Crystal & Case & Functional & Remark & Bond dissociation energy at 0 K [eV] \\
\hline
gas-phase dissociation MeCN → CMe + N & parent molecule: acetonitrile & PBE0-D3(BJ)//ωB97X-D3(BJ) & not checked against measurements & 9.17 \\
scission of a free CF2ClCF2Cl molecule yielding two separate CF2Cl fragments & parent molecule: 1,2-dichlorotetrafluoroethane & ωB97M-V//ωB97X-D3(BJ) & not checked against measurements & 3.84 \\
vapor-phase elimination of atomic Cl from InCl3(CO) to give InCl2(CO) & - & CCSD(T)//ωB97X-D3(BJ) & not checked against measurements & 3.85 \\
vapor-phase elimination of atomic O from MnOF2 to give MnF2 & - & PBE0-D3(BJ)//ωB97X-D3(BJ) & not checked against measurements; the double hybrid and the other functionals disagree & 2.53 \\
vapor-phase elimination of atomic Cl from GeHCl to give GeH & - & r2SCAN-D4//ωB97X-D3(BJ) & not checked against measurements & 4.07 \\
gas-phase dissociation TiEtCl2 → TiEtCl + Cl & - & CCSD(T)//ωB97X-D3(BJ) & not checked against measurements & 4.96 \\
vapor-phase elimination of atomic Cl from WF2Cl to give WF2 & - & CCSD(T)//ωB97X-D3(BJ) & not checked against measurements; a ground state's spin is unsure & 3.89 \\
unimolecular gas-phase decomposition of CuCl(PH3) to CuCl + PH3 & - & ωB97M-V//ωB97X-D3(BJ) & not checked against measurements & 1.64 \\
gas-phase dissociation Si(OMe)3(OiPr) → Si(OMe)3 + OiPr & - & ωB97M-V//ωB97X-D3(BJ) & not checked against measurements & 5.46 \\
vapor-phase elimination of atomic H from TaH5 to give TaH4 & - & PBE0-D3(BJ)//ωB97X-D3(BJ) & not checked against measurements & 2.59 \\
unimolecular gas-phase decomposition of W(CO)4(NH3) to W(CO)3(NH3) + CO & - & B2GP-PLYP-D3(BJ)//ωB97X-D3(BJ) & not checked against measurements & 1.91 \\
vapor-phase elimination of atomic O from MoO2Cl(NH2) to give MoOCl(NH2) & - & r2SCAN-D4//ωB97X-D3(BJ) & not checked against measurements; a ground state's spin is unsure & 6.77 \\
gas-phase dissociation GeMe(vinyl) → Ge(vinyl) + CH3 & - & CCSD(T)//ωB97X-D3(BJ) & not checked against measurements & 2.78 \\
gas-phase dissociation Sb(vinyl)Cl2 → Sb(vinyl)Cl + Cl & - & r2SCAN-D4//ωB97X-D3(BJ) & not checked against measurements & 3.32 \\
gas-phase dissociation nPrOH → CH3CH2CH2O + H & parent molecule: 1-propanol & PBE0-D3(BJ)//ωB97X-D3(BJ) & not checked against measurements & 4.18 \\
gas-phase dissociation ZrCl4(OMe2) → ZrCl4 + Me2O & - & B2GP-PLYP-D3(BJ)//ωB97X-D3(BJ) & not checked against measurements & 0.81 \\
vapor-phase elimination of atomic Cl from TiFCl2 to give TiFCl & - & CCSD(T)//ωB97X-D3(BJ) & not checked against measurements & 4.78 \\
gas-phase dissociation BMe2(OAc) → BMe(OAc) + CH3 & - & ωB97M-V//ωB97X-D3(BJ) & not checked against measurements & 3.55 \\
gas-phase dissociation ZnEt2(NCMe) → ZnEt(NCMe) + C2H5 & NCMe: acetonitrile & B2GP-PLYP-D3(BJ)//ωB97X-D3(BJ) & not checked against measurements & 2.87 \\
unimolecular gas-phase decomposition of WCl(OH) to WCl + OH & - & B2GP-PLYP-D3(BJ)//ωB97X-D3(BJ) & not checked against measurements; a ground state's spin is unsure & 5.27 \\
vapor-phase elimination of atomic H from TiHCl3 to give TiCl3 & - & CCSD(T)//ωB97X-D3(BJ) & not checked against measurements; some of this molecule's thresholds have a large triples correction & 2.26 \\
the gas-phase dissociation TaF4(OH) → TaF4 + OH & - & ωB97M-V//ωB97X-D3(BJ) & not checked against measurements & 4.97 \\
the gas-phase dissociation SnMeCl → SnCl + CH3 & - & PBE0-D3(BJ)//ωB97X-D3(BJ) & not checked against measurements & 2.32 \\
gas-phase dissociation isoprene → CH2CHCCH2 + CH3 & parent molecule: 2-methyl-1,3-butadiene & r2SCAN-D4//ωB97X-D3(BJ) & not checked against measurements & 3.41 \\
the gas-phase dissociation AlF3(NHMe2) → AlF2(NHMe2) + F & - & PBE0-D3(BJ)//ωB97X-D3(BJ) & not checked against measurements & 6.90 \\
vapor-phase elimination of atomic H from SnHF2 to give SnF2 & - & ωB97M-V//ωB97X-D3(BJ) & not checked against measurements & 0.81 \\
the gas-phase dissociation AlCl2(OCH2CF3) → AlCl(OCH2CF3) + Cl & - & ωB97M-V//ωB97X-D3(BJ) & not checked against measurements & 5.21 \\
gas-phase dissociation WCp → W + Cp & - & ωB97M-V//ωB97X-D3(BJ) & not checked against measurements; a ground state's spin is unsure; a structure keeps a stray imaginary mode & 3.38 \\
gas-phase dissociation CoCl2(SMe2) → CoCl2 + Me2S & - & PBE0-D3(BJ)//ωB97X-D3(BJ) & not checked against measurements & 1.06 \\
unimolecular gas-phase decomposition of Bi(NH2)3 to Bi(NH2)2 + NH2 & - & r2SCAN-D4//ωB97X-D3(BJ) & not checked against measurements & 2.35 \\
gas-phase dissociation YH(NHMe)2 → YH(NHMe) + NHMe & - & CCSD(T)//ωB97X-D3(BJ) & not checked against measurements & 3.98 \\
unimolecular gas-phase decomposition of Zn(OAc) to Zn + OAc & - & ωB97M-V//ωB97X-D3(BJ) & not checked against measurements & 2.09 \\